Simulation summary

| Crystal | System | Theory | Remark | O 1s binding energy shift without final-state effects, relative to the O average in the defect-free film [eV] | Change in the atom's initial-state O 1s binding energy on introducing the defect [eV] |
|---|---|---|---|---|---|
| amorphous InGaZnO4 (cooled at 270 K/ps) | O atom (bonded to 3 In; 2.83 Å from the defect) at an O vacancy (charge +2; the missing O was bonded to 3 In and 1 Ga; nearest metals In at 2.2 Å, In at 2.3 Å, Ga at 2.3 Å, In at 2.7 Å and In at 3.4 Å) | r2SCAN | not checked against measurements; a learned potential made the glass; the structure isn't a minimum in HSE06; without the cell's charged background, about 0.2 eV higher per unit of positive charge; with the core hole its sign may differ | -0.25 | 0.34 |